compound; symmetry; functional; V/N [Å³ per atom]
orthorhombic La3BiO4Cl4; Amm2; r2SCAN+rVV10; 19